First-principles data

InGaAl2N4 [P-42m], neutral indium vacancy (V(In)), 32-atom cell
functional: DFT (PBE)
mean outward displacement of first-shell atoms from the defect site: 0.046 Å
maximum atomic displacement in the host lattice: 0.049 Å

Hf5Ga3 [P63/mcm], neutral hafnium vacancy (V(Hf)) (15-fold site), 32-atom cell
functional: DFT (PBE)
mean outward displacement of first-shell atoms from the defect site: -0.011 Å
maximum atomic displacement in the host lattice: 0.332 Å

InBSbAs [P3m1], neutral arsenic-on-antimony antisite (As(Sb)), 36-atom cell
functional: DFT (PBE)
mean outward displacement of first-shell atoms from the defect site: -0.134 Å
maximum atomic displacement in the host lattice: 0.134 Å

Cu2InGaS4 [I-4], neutral indium-on-copper antisite (In(Cu)) (site 1 of 2), 32-atom cell
functional: DFT (PBE)
mean outward displacement of first-shell atoms from the defect site: 0.267 Å
maximum atomic displacement in the host lattice: 0.269 Å